First-principles data

a-InGaZnO4 (cooling rate 3 K/ps), O atom (neighbours Ga at 1.98 Å (which has 5 O), In at 2.16 Å (4 O), In at 2.22 Å (6 O), In at 2.32 Å (6 O)), quench 2, defect-free, rearranged to lower energy, 1 eV broadening, energies calibrated to expt. ZnO peak by r2SCAN with half a core hole (remark: such values missed their lab check; a learned potential made the glass) → O K-edge absorption onset at a cross section of 0.25 Mb 531.78 eV, absorption-weighted mean photon energy ⟨E⟩ at the O K edge from 528 to 548 eV 538.34 eV, energy of the 1st of 2 peaks in the oxygen K-edge X-ray absorption spectrum 533.5 eV, O K-edge XAS peak position (peak 2 of 2) 537.8 eV
In-Ga-Zn oxide (amorphous, 2:1:2 metal atomic ratio), O atom (of a hydroxyl; neighbours In at 2.12 Å (which has 6 O), Zn at 2.15 Å (5 O), In at 2.34 Å (6 O); H at 1.005 Å; 1.0 Å from the defect) at interstitial H (charge +1; as a hydroxyl; nearest metals In at 2.5 Å, In at 2.7 Å, In at 2.8 Å, Zn at 2.8 Å and In at 2.9 Å), broadened by 1 eV, energy scale aligned to the experimental peak of ZnO by LAK with a full core hole on r2SCAN geometries (remark: such values missed their lab check; a learned potential made the glass; includes a lasting rearrangement of the glass) → O K-edge absorption onset at a cross section of 0.25 Mb 532.91 eV, absorption-weighted mean photon energy ⟨E⟩ at the O K edge from 528 to 548 eV 539.66 eV, energy of the 1st of 3 peaks in the oxygen K-edge X-ray absorption spectrum 534.5 eV, O K-edge XAS peak position (peak 2 of 3) 536.7 eV, hν at O K-edge XAS peak 3 of 3 539.5 eV
In-Ga-Zn oxide (amorphous, 1:1:2 metal atomic ratio), O atom (neighbours Ga at 1.91 Å (which has 5 O), Zn at 2.08 Å (4 O), Zn at 2.09 Å (4 O), In at 2.21 Å (6 O); 2.25 Å from the defect) at an O vacancy (charge +2; the missing O was bonded to 1 In, 1 Ga and 2 Zn; nearest metals Zn at 1.7 Å, In at 2.3 Å, Ga at 2.5 Å, Zn at 3.1 Å and Zn at 3.3 Å), broadened by 1 eV, energy scale aligned to the experimental peak of ZnO by r2SCAN with half a core hole (remark: such values missed their lab check; a learned potential made the glass; includes a lasting rearrangement of the glass) → O K-edge absorption onset at a cross section of 0.25 Mb 531.96 eV, absorption-weighted mean photon energy ⟨E⟩ at the O K edge from 528 to 548 eV 538.75 eV, energy of the 1st of 3 peaks in the oxygen K-edge X-ray absorption spectrum 533.5 eV, O K-edge XAS peak position (peak 2 of 3) 536.6 eV, hν at O K-edge XAS peak 3 of 3 547.5 eV
amorphous oxide of In and Ga in the atomic ratio 1:1, O atom (neighbours Ga at 1.84 Å (which has 4 O), Ga at 1.85 Å (4 O), In at 2.12 Å (6 O)), non-defective cell, melt-quench realization 1, spectrum broadened by 1 eV, photon energies calibrated using the experimental ZnO peak by r2SCAN with a full core hole (remark: such values missed their lab check; a learned potential made the glass) → O K-edge absorption onset at a cross section of 0.25 Mb 532.34 eV, absorption-weighted mean photon energy ⟨E⟩ at the O K edge from 528 to 548 eV 539.00 eV, energy of the 1st of 3 peaks in the oxygen K-edge X-ray absorption spectrum 534.0 eV, O K-edge XAS peak position (peak 2 of 3) 536.4 eV, hν at O K-edge XAS peak 3 of 3 538.7 eV
In-Ga-Zn oxide (amorphous, 5:1:3 metal atomic ratio), O atom (of a hydroxyl; neighbours In at 2.16 Å (which has 6 O), In at 2.17 Å (6 O), In at 2.38 Å (5 O); H at 1.003 Å; 1.0 Å from the defect) at interstitial H (charge +1; as a hydroxyl; nearest metals Zn at 2.4 Å, In at 2.7 Å, In at 2.9 Å, In at 2.9 Å and In at 2.9 Å), broadened by 1 eV, energy scale aligned to the experimental peak of ZnO by r2SCAN with half a core hole (remark: such values missed their lab check; a learned potential made the glass; includes a lasting rearrangement of the glass) → O K-edge absorption onset at a cross section of 0.25 Mb 532.90 eV, absorption-weighted mean photon energy ⟨E⟩ at the O K edge from 528 to 548 eV 540.21 eV, energy of the 1st of 3 peaks in the oxygen K-edge X-ray absorption spectrum 534.5 eV, O K-edge XAS peak position (peak 2 of 3) 540.8 eV, hν at O K-edge XAS peak 3 of 3 546.6 eV
In-Ga-Zn oxide (amorphous, 10:1:1 metal atomic ratio), O atom (neighbours Zn at 1.97 Å (which has 4 O), In at 2.09 Å (5 O), In at 2.20 Å (6 O), In at 2.20 Å (6 O)), non-defective cell, melt-quench realization 2, spectrum broadened by 1 eV, photon energies calibrated using the experimental ZnO peak by r2SCAN with a full core hole (remark: such values missed their lab check; a learned potential made the glass) → O K-edge absorption onset at a cross section of 0.25 Mb 532.07 eV, absorption-weighted mean photon energy ⟨E⟩ at the O K edge from 528 to 548 eV 538.44 eV, energy of the 1st of 2 peaks in the oxygen K-edge X-ray absorption spectrum 534.1 eV, O K-edge XAS peak position (peak 2 of 2) 539.3 eV
amorphous In-Ga-Zn oxide (In:Ga:Zn = 1:3:6), O atom (neighbours Ga at 1.84 Å (which has 4 O), Zn at 1.93 Å (4 O), Zn at 1.97 Å (4 O), Zn at 2.39 Å (5 O)), defect-free, quenched sample 1, 1 eV broadening, energy scale calibrated to ZnO's measured peak by LAK with a full core hole on r2SCAN geometries (remark: such values missed their lab check; a learned potential made the glass) → O K-edge absorption onset at a cross section of 0.25 Mb 532.45 eV, absorption-weighted mean photon energy ⟨E⟩ at the O K edge from 528 to 548 eV 538.46 eV, energy of the 1st of 3 peaks in the oxygen K-edge X-ray absorption spectrum 534.6 eV, O K-edge XAS peak position (peak 2 of 3) 540.4 eV, hν at O K-edge XAS peak 3 of 3 542.2 eV
amorphous In-Zn oxide (In:Zn = 1:1), O atom (neighbours Zn at 2.04 Å (which has 4 O), In at 2.15 Å (6 O), In at 2.18 Å (6 O), In at 2.41 Å (6 O)), defect-free, quenched sample 4, 1 eV broadening, energy scale calibrated to ZnO's measured peak by r2SCAN with a full core hole (remark: such values missed their lab check; a learned potential made the glass) → O K-edge absorption onset at a cross section of 0.25 Mb 531.67 eV, absorption-weighted mean photon energy ⟨E⟩ at the O K edge from 528 to 548 eV 537.87 eV, energy of the 1st of 3 peaks in the oxygen K-edge X-ray absorption spectrum 534.2 eV, O K-edge XAS peak position (peak 2 of 3) 536.5 eV, hν at O K-edge XAS peak 3 of 3 538.8 eV
In-Ga-Zn oxide (amorphous, 1:1:4 metal atomic ratio), O atom (of a hydroxyl; neighbours Zn at 2.04 Å (which has 5 O), Zn at 2.05 Å (4 O), In at 2.14 Å (5 O); H at 0.991 Å; 0.99 Å from the defect) at interstitial H (charge +1; as a hydroxyl; nearest metals In at 2.5 Å, Zn at 2.5 Å, Zn at 2.5 Å, Zn at 2.7 Å and In at 2.8 Å), broadened by 1 eV, energy scale aligned to the experimental peak of ZnO by r2SCAN with a full core hole (remark: such values missed their lab check; a learned potential made the glass; includes a lasting rearrangement of the glass) → O K-edge absorption onset at a cross section of 0.25 Mb 533.80 eV, absorption-weighted mean photon energy ⟨E⟩ at the O K edge from 528 to 548 eV 539.59 eV, energy of the 1st of 2 peaks in the oxygen K-edge X-ray absorption spectrum 537.3 eV, O K-edge XAS peak position (peak 2 of 2) 539.0 eV
In-Ga-Zn oxide (amorphous, 1:3:2 metal atomic ratio), O atom (neighbours Zn at 2.00 Å (which has 5 O), Ga at 2.00 Å (5 O), Zn at 2.01 Å (4 O), Zn at 2.04 Å (5 O)), quench 4, defect-free, rearranged to lower energy, 1 eV broadening, energies calibrated to expt. ZnO peak by LAK with a full core hole on r2SCAN geometries (remark: such values missed their lab check; a learned potential made the glass) → O K-edge absorption onset at a cross section of 0.25 Mb 532.13 eV, absorption-weighted mean photon energy ⟨E⟩ at the O K edge from 528 to 548 eV 538.80 eV, energy of the 1st of 3 peaks in the oxygen K-edge X-ray absorption spectrum 534.6 eV, O K-edge XAS peak position (peak 2 of 3) 537.5 eV, hν at O K-edge XAS peak 3 of 3 540.2 eV
In-Ga-Zn oxide (amorphous, 3:1:2 metal atomic ratio), O atom (neighbours Ga at 1.82 Å (which has 4 O), In at 2.11 Å (5 O), Zn at 2.18 Å (4 O), In at 2.22 Å (6 O); 1.58 Å from the defect) at an O vacancy (charge +2; the missing O was bonded to 1 In, 2 Ga and 1 Zn; nearest metals Zn at 2.0 Å, In at 2.1 Å, Ga at 2.2 Å, Ga at 2.3 Å and In at 3.7 Å), broadened by 1 eV, energy scale aligned to the experimental peak of ZnO by LAK with a full core hole on r2SCAN geometries (remark: such values missed their lab check; a learned potential made the glass; includes a lasting rearrangement of the glass) → O K-edge absorption onset at a cross section of 0.25 Mb 531.91 eV, absorption-weighted mean photon energy ⟨E⟩ at the O K edge from 528 to 548 eV 538.85 eV, energy of the 1st of 3 peaks in the oxygen K-edge X-ray absorption spectrum 534.0 eV, O K-edge XAS peak position (peak 2 of 3) 537.9 eV, hν at O K-edge XAS peak 3 of 3 540.0 eV
In-Ga-Zn oxide (amorphous, 1:2:1 metal atomic ratio), O atom (neighbours Ga at 1.81 Å (which has 4 O), In at 2.10 Å (5 O), In at 2.19 Å (6 O); 2.87 Å from the defect) at an O vacancy (charge +2; the missing O was bonded to 1 In, 1 Ga and 1 Zn; nearest metals Zn at 2.1 Å, Ga at 2.7 Å, In at 2.9 Å, Zn at 3.4 Å and Ga at 3.5 Å), broadened by 1 eV, energy scale aligned to the experimental peak of ZnO by r2SCAN with half a core hole (remark: such values missed their lab check; a learned potential made the glass; includes a lasting rearrangement of the glass) → O K-edge absorption onset at a cross section of 0.25 Mb 531.77 eV, absorption-weighted mean photon energy ⟨E⟩ at the O K edge from 528 to 548 eV 538.70 eV, energy of the 1st of 3 peaks in the oxygen K-edge X-ray absorption spectrum 534.9 eV, O K-edge XAS peak position (peak 2 of 3) 539.2 eV, hν at O K-edge XAS peak 3 of 3 545.1 eV